DFT results

a-Ga-Zn-O (cation ratio Ga:Zn = 5:1), Ga atom (bonded to 4 O at 1.80 to 1.90 Å), no defects, quench #6 by r²SCAN (remark: such values missed their lab check; a learned potential made the glass; the sign means little, as η is near 1) -> ⁷¹Ga quadrupole coupling constant (C_Q) -11.6 MHz, EFG asymmetry parameter η 0.95
a-In-Ga-O (cation ratio In:Ga = 1:2), Ga atom (bonded to 5 O; 3.72 Å from the defect) at an O vacancy (charge 0; the missing O was bonded to 2 In and 2 Ga; nearest metals Ga at 1.5 Å, In at 1.8 Å, In at 2.2 Å, Ga at 2.5 Å and Ga at 3.7 Å) by HSE06 on r²SCAN geometries (remark: such values missed their lab check; a learned potential made the glass) -> ⁷¹Ga quadrupole coupling constant (C_Q) -15.2 MHz
a-In-Ga-O (cation ratio In:Ga = 1:5), Ga atom (bonded to 5 O; 2.50 Å from the defect) at interstitial H (charge -1; as a hydroxyl; nearest metals Ga at 2.5 Å, Ga at 2.5 Å, Ga at 2.6 Å, Ga at 2.6 Å and Ga at 3.0 Å) by r²SCAN (remark: such values missed their lab check; a learned potential made the glass; metals trap two of the electrons, and in HSE06 such forms are almost never as stable as charge +1) -> ⁷¹Ga quadrupole coupling constant (C_Q) 18.6 MHz, EFG asymmetry parameter η 0.36
a-Ga-Zn-O (cation ratio Ga:Zn = 1:1), Ga atom (bonded to 4 O; 3.44 Å from the defect) at interstitial H (charge -1; as H on metal; nearest metals Ga at 1.5 Å, Zn at 2.1 Å, Ga at 2.7 Å, Zn at 2.9 Å and Ga at 3.1 Å) by LAK on r²SCAN geometries (remark: such values missed their lab check; a learned potential made the glass; usually not the lowest form at this charge) -> ⁷¹Ga quadrupole coupling constant (C_Q) 13.4 MHz
a-Ga-Zn-O (cation ratio Ga:Zn = 1:5), Ga atom (bonded to 4 O; 3.57 Å from the defect) at an O vacancy holding one H (charge -1; as H on metal; the missing O was bonded to 2 Ga and 1 Zn; nearest metals Ga at 1.4 Å, Ga at 1.6 Å, Zn at 1.7 Å, Zn at 3.2 Å and Zn at 3.3 Å) by r²SCAN (remark: such values missed their lab check; a learned potential made the glass; it may ionize in a larger cell; metals trap two of the electrons, and in HSE06 such forms are almost never as stable as charge +1) -> ⁷¹Ga quadrupole coupling constant (C_Q) 26.9 MHz, EFG asymmetry parameter η 0.54
In-Ga-Zn oxide (amorphous, 1:3:6 metal atomic ratio), Ga atom (bonded to 4 O; 3.27 Å from the defect) at an O vacancy holding one H (charge +1; as H on metal; the missing O was bonded to 1 Ga and 3 Zn; nearest metals Zn at 1.6 Å, Ga at 2.3 Å, Zn at 2.5 Å, Ga at 3.0 Å and Zn at 3.2 Å) by HSE06 on r²SCAN geometries (remark: such values missed their lab check; a learned potential made the glass) -> ⁷¹Ga quadrupole coupling constant (C_Q) 10.7 MHz
InGaZnO4 (amorphous), Ga atom (bonded to 5 O; 3.16 Å from the defect) at an O vacancy with one H 2.3 Å away (charge -1; as H on metal; the missing O was bonded to 3 In and 1 Ga; the metals nearest to the vacant site are In at 1.9 Å, In at 1.9 Å, Ga at 2.1 Å, In at 2.6 Å and Ga at 3.6 Å) by r²SCAN (remark: such values missed their lab check; a learned potential made the glass; it may ionize in a larger cell; metals trap two of the electrons, and in HSE06 such forms are almost never as stable as charge +1) -> ⁷¹Ga quadrupole coupling constant (C_Q) -21.5 MHz, EFG asymmetry parameter η 0.47
In-Ga-Zn oxide (amorphous, 1:2:1 metal atomic ratio), Ga atom (bonded to 4 O at 1.85 to 1.91 Å), no defects, quench #8 by HSE06 on r²SCAN geometries (remark: such values missed their lab check; a learned potential made the glass) -> ⁷¹Ga quadrupole coupling constant (C_Q) -15.0 MHz
In-Ga-Zn oxide (amorphous, 3:2:1 metal atomic ratio), Ga atom (bonded to 4 O; 3.96 Å from the defect) at interstitial H (charge -1; as H on metal; nearest metals Zn at 1.6 Å, In at 1.9 Å, In at 2.8 Å, Ga at 3.1 Å and In at 3.4 Å) by r²SCAN (remark: such values missed their lab check; a learned potential made the glass; usually not the lowest form at this charge; includes a lasting rearrangement of the glass) -> ⁷¹Ga quadrupole coupling constant (C_Q) 16.4 MHz, EFG asymmetry parameter η 0.07
amorphous Ga2O3, Ga atom (bonded to 5 O; 3.10 Å from the defect) at interstitial H (charge -1; as H on metal; nearest metals Ga at 1.5 Å, Ga at 2.4 Å, Ga at 3.1 Å, Ga at 3.2 Å and Ga at 3.3 Å) by HSE06 on r²SCAN geometries (remark: such values missed their lab check; a learned potential made the glass; usually not the lowest form at this charge) -> ⁷¹Ga quadrupole coupling constant (C_Q) 11.8 MHz
amorphous In-Ga-Zn oxide (In:Ga:Zn = 1:4:1), Ga atom (bonded to 4 O; 3.45 Å from the defect) at interstitial H (charge -1; as a hydroxyl; nearest metals Ga at 2.4 Å, Ga at 2.5 Å, In at 2.5 Å, Ga at 3.3 Å and Ga at 3.5 Å) by HSE06 on r²SCAN geometries (remark: such values missed their lab check; a learned potential made the glass; the structure isn't a minimum in HSE06; metals trap two of the electrons, and in HSE06 such forms are almost never as stable as charge +1; includes a lasting rearrangement of the glass) -> ⁷¹Ga quadrupole coupling constant (C_Q) 7.4 MHz
amorphous In-Ga oxide (In:Ga = 2:1), Ga atom (bonded to 4 O at 1.83 to 1.87 Å), defect-free, quenched sample 8 by HSE06 on r²SCAN geometries (remark: such values missed their lab check; a learned potential made the glass) -> ⁷¹Ga quadrupole coupling constant (C_Q) 15.2 MHz
In-Ga-Zn oxide (amorphous, 1:3:2 metal atomic ratio), Ga atom (neighbours O at 1.82, 1.86 and 1.93 Å; H at 1.55 Å; nearest metal Ga at 3.20 Å; 1.55 Å from the defect) at an O vacancy with one H 3.9 Å away (charge -1; as H on metal; the missing O was bonded to 2 Ga and 1 Zn; the metals nearest to the vacant site are Zn at 1.2 Å, Ga at 1.8 Å, Ga at 2.2 Å, Zn at 3.1 Å and Zn at 3.6 Å) by r²SCAN (remark: such values missed their lab check; a learned potential made the glass; metals trap two of the electrons, and in HSE06 such forms are almost never as stable as charge +1; includes a lasting rearrangement of the glass; the sign means little, as η is near 1) -> ⁷¹Ga quadrupole coupling constant (C_Q) -28.8 MHz, EFG asymmetry parameter η 0.89
a-Ga-Zn-O (cation ratio Ga:Zn = 2:1), Ga atom (bonded to 4 O; 3.84 Å from the defect) at interstitial H (charge -1; as H on metal; nearest metals Zn at 1.6 Å, Zn at 1.7 Å, Zn at 2.8 Å, Ga at 3.0 Å and Zn at 3.1 Å) by HSE06 on r²SCAN geometries (remark: such values missed their lab check; a learned potential made the glass; usually not the lowest form at this charge) -> ⁷¹Ga quadrupole coupling constant (C_Q) 13.3 MHz
In-Ga-Zn oxide (amorphous, 2:3:1 metal atomic ratio), Ga atom (bonded to 5 O; 3.55 Å from the defect) at an O vacancy (charge +2; the missing O was bonded to 1 In and 2 Ga; nearest metals Ga at 2.4 Å, In at 2.5 Å, Ga at 3.4 Å, In at 3.4 Å and Ga at 3.4 Å) by LAK on r²SCAN geometries (remark: such values missed their lab check; a learned potential made the glass; includes a lasting rearrangement of the glass; the sign means little, as η is near 1) -> ⁷¹Ga quadrupole coupling constant (C_Q) 12.9 MHz
amorphous In-Ga oxide (In:Ga = 1:1), Ga atom (bonded to 4 O at 1.84 to 1.89 Å), defect-free, quenched sample 6 by r²SCAN (remark: such values missed their lab check; a learned potential made the glass) -> ⁷¹Ga quadrupole coupling constant (C_Q) 17.5 MHz, EFG asymmetry parameter η 0.50
a-Ga-Zn-O (cation ratio Ga:Zn = 1:2), Ga atom (bonded to 4 O at 1.80 to 1.90 Å) (the higher in coupling of 2 such), no defects, quench #5 by r²SCAN (remark: such values missed their lab check; a learned potential made the glass) -> ⁷¹Ga quadrupole coupling constant (C_Q) -10.6 MHz, EFG asymmetry parameter η 0.77
In-Ga-Zn oxide (amorphous, 3:1:1 metal atomic ratio), Ga atom (bonded to 4 O; 2.91 Å from the defect) at interstitial H (charge +1; as a hydroxyl; nearest metals In at 2.6 Å, Ga at 2.7 Å, In at 2.7 Å, In at 2.8 Å and In at 2.8 Å) by LAK on r²SCAN geometries (remark: such values missed their lab check; a learned potential made the glass; the sign means little, as η is near 1) -> ⁷¹Ga quadrupole coupling constant (C_Q) 14.5 MHz
In-Ga-Zn oxide (amorphous, 1:1:2 metal atomic ratio), Ga atom (bonded to 4 O and 1 H; to 4 O without the defect; 1.73 Å from the defect) at interstitial H (charge -1; as H on metal; nearest metals Zn at 1.6 Å, Ga at 1.7 Å, Ga at 3.5 Å, In at 3.5 Å and In at 3.6 Å) by r²SCAN (remark: such values missed their lab check; a learned potential made the glass; usually not the lowest form at this charge) -> ⁷¹Ga quadrupole coupling constant (C_Q) 9.8 MHz, EFG asymmetry parameter η 0.16